Calculated properties

1. Ca$_2$NI in R-3m: PBEsol theoretical lowest direct bandgap 2.345 eV
2. rock-salt lead monotelluride in Fm-3m, (001) slab, slab thickness = 9.7 Å: optB88-vdW theoretical lowest direct bandgap 0.839 eV [measured: bulk PbTe (rocksalt, Fm-3m): smallest direct gap 0.32 eV (300 K, direct)]